Simulation summary

r²SCAN+rVV10 predicts that Cs2Ni3Se4 [Fmmm] has a mean on site force constant (Cs) of 34 N/m, a mean on site force constant (Ni) of 160 N/m and a mean on site force constant (Se) of 135 N/m.
r²SCAN+U predicts that NiSnF₄ [P-1, no. 2] has a mean on site force constant (Ni) of 222 N/m, a mean on site force constant (Sn) of 131 N/m and a mean on site force constant (F) of 98 N/m.